DFT results

| Crystal | Space group | Case | Method | Remark | Result |
|---|---|---|---|---|---|
| amorphous Al2O3 with 7.2 OH per nm² | - | trimethylaluminium adsorbed on a full inhibitor layer of bis(dimethylamino)dimethylsilane (bound by SiMe2(NMe2)2 + H* → SiC4H12N* + C2H7N; 1.8 per nm²), 1.11 nm² cell | r2SCAN+rVV10 | not checked against measurements; one patch of a glass that a learned potential made; the slab has a lower form | E_ads of the molecule (negative = bound) -1.70 eV |
| low-density a-InGaZnO4 model with ρ = 5.53 g·cm⁻³ | - | In atom (neighbours O at 2.07, 2.12, 2.18 and 2.34 Å; nearest metal Ga at 3.28 Å; 2.12 Å from the defect) with the most spin in its sphere at an O vacancy holding one H (charge 0; as H on metal; the missing O was bonded to 4 In; nearest metals In at 2.1 Å, In at 2.2 Å, In at 2.6 Å, In at 2.7 Å and Ga at 3.6 Å) | LAK on r2SCAN geometries | not checked against measurements; a learned potential made the glass; the isotropic part lacks core polarization; this form is never the stable one in HSE06 | ¹¹⁵In hyperfine tensor average (Axx + Ayy + Azz)/3 2664 MHz; smallest-magnitude eigenvalue of the In-115 hyperfine matrix 2570 MHz; principal value of A(¹¹⁵In) with the second-largest magnitude 2574 MHz; largest-magnitude principal value of the ¹¹⁵In hyperfine tensor 2847 MHz |
| cobalt disilicide | Fm-3m | substrate-free layer, 1.24 nm thick, parallel to the (100) plane, 9 atomic layers thick, Si-terminated top and bottom, top side covered with 7.1 ordered N adatoms per nm² | r2SCAN | this method missed its lab check on elements' work functions | electron work function W, mean of the top and bottom sides 4.90 eV |
| fluorinated monoclinic ZrO2(001), with 7.5 bridging F per nm² | - | surface Zr atom (bonded to 5 O and 2 F; 1.4 Å below the surface's top heavy atom; one of 4 alike) | r2SCAN on r2SCAN+rVV10 geometries | - | Q_Bader of Zr (ground state) 2.69 e; Zr Bader charge (core-hole state, incl. hole charge) 2.77 e |
| amorphous In-Zn-O with In:Zn = 1:1 | - | In atom (bonded to 6 O; to 5 O without the defect; 3.20 Å from the defect) at interstitial H (charge -1; as H on metal; nearest metals Zn at 1.6 Å, In at 1.9 Å, Zn at 2.4 Å, Zn at 2.7 Å and In at 2.8 Å) | HSE06 on r2SCAN geometries | such values missed their lab check, which had only other elements; a learned potential made the glass; usually not the lowest form at this charge | ¹¹⁵In quadrupolar coupling constant C_Q -194 MHz |
| amorphous oxide with a metal composition of In:Ga:Zn = 1:3:2 | - | In atom (bonded to 5 O at 2.00 to 2.24 Å), sample 2, generated by quenching, no defect introduced | LAK on r2SCAN geometries | such values missed their lab check, which had only other elements; a learned potential made the glass | ¹¹⁵In quadrupolar coupling constant C_Q -255 MHz |
| 4H-SiC(0001)/Al2O3 interface structure | - | model's 2 C atoms bonded to three Si and one H in the 4H-SiC in a stack | PBEsol on HSE06 geometries | atoms' shifts narrowly missed their lab check; one small model of the interface | mean initial-state C 1s binding-energy shift (relative to the mean line inside the 4H-SiC) -0.10 eV; lowest initial-state C 1s binding-energy shift (relative to the mean line inside the 4H-SiC) -0.19 eV; highest initial-state C 1s binding-energy shift (relative to the mean line inside the 4H-SiC) -0.01 eV |
| the gas-phase dissociative ionization e⁻ + As(iPr)Cl2 → AsCl2 + iPr⁺ + 2 e⁻ | - | - | CCSD(T)//ωB97X-D3(BJ) | not checked against measurements | thermochemical threshold at 0 K 9.98 eV |
| aqueous reaction Si(NHSiH3)2F-NHSiH3 + F⁻ + NH4⁺ (Si–N cleavage, silicon nitride cluster model) | - | associative reaction path, 1 M etchant as a preformed complex, 3 added explicit waters | ωB97M-V/SMD//B3LYP-D4 | this method missed its lab check; ωB97M-V's Si-N barriers are far below those from measured etch rates | Gibbs free energy barrier at 25 °C (largest rise from the reactants or any preceding minimum) 42.7 kJ/mol; log10(k_Eyring/s⁻¹) per bond at 25 °C with 1 mol/L pre-associated etchant 5.3 |
| the gas-phase reaction Ru(CH2CHCH2)2(cod) → Ru(CH2CHCH2)2 + cod | - | cod: 1,5-cyclooctadiene | ωB97M-V//PBE0-D3(BJ) | not checked against measurements; unsure, as CCSD(T) disagrees; a ground state's spin is unsure | ΔH_298K of reaction 230.5 kJ/mol |
| hydroxylated (-111) surface of monoclinic HfO2 with 2.3 terminal OH/nm² and 2.3 bridging OH/nm² | - | band of the bend of OH bonded to two Hf (the higher in wavenumber of 2 such; 2 modes per cell) at the reacting site before the step O-H* + WF6 → O-WF5* + HF, in-plane cell area of 1.3 nm² | r2SCAN+rVV10 | not checked against measurements | infrared intensity I⊥ (per cell, field perpendicular to the surface plane) 2.0 km/mol |
| EtI adsorbed on Co(0001), with a full layer of H in fcc hollows | - | coverage 1.19 × 10¹⁴ cm⁻², molecular state | r2SCAN+rVV10 | - | slab deformation energy 0.00 eV; E_def(adsorbate) 0.00 eV; interaction energy of the strained adsorbate and surface in the distortion/interaction analysis -0.41 eV; ΔEc,nl on adsorption (nonlocal dispersion term) -0.30 eV |
| aluminium | Fm-3m | O interstitial at the (111) coherent twin boundary | r2SCAN (VASP) | - | oxygen Bader net charge at the most energetically favourable site within the fault -1.9 e; d_min(O–Al) at the minimum-energy site in the fault 1.865 Å; net atomic charge of O from Bader analysis, far from the fault -1.9 e; shortest nearest-neighbour distance d(O–Al) at a site remote from the fault 1.864 Å; relaxation volume far from the fault 9.4 Å^3 |
| gaseous GaF(NH2) | - | name: amidofluorogallium | CCSD(T)//ωB97X-D3(BJ) | not checked against measurements | vertical ionization energy 9.09 eV; adiabatic ionization energy (AIE) 7.87 eV; vertical electron affinity EA_v 1.70 eV; adiabatic electron affinity 2.11 eV; vertical photodetachment energy of the anion 2.53 eV |
| gallium(III) nitride | - | substitutional Ag impurity at the Ga site (AgGa), total magnetic moment 1 μB for q = -1 and 0 μB for q = -2, metastable configuration at q = -1 | HSE06 | - | (2−/1−) CTL above the VBM 1.86 eV; (2−/1−) CTL below the CBM 1.36 eV |
| reaction Ru(C2H5)Cp(CO)* → Ru(C2H5)(Cp)* + CO* on Ru(10-15) | - | - | harmonic transition-state theory on RPBE//rev-vdW-DF2 | the barrier may be far too high, as the path may not begin at the reactant's lowest pose | decadic logarithm of the forward rate coefficient in s⁻¹ at 200 °C 8.3; decadic logarithm of the forward rate coefficient in s⁻¹ at 300 °C 9.2; decadic logarithm of the forward rate coefficient in s⁻¹ at 400 °C 9.8; lg(k_rev/s⁻¹) at 300 °C, site-normalised, unit coverages 10.2 |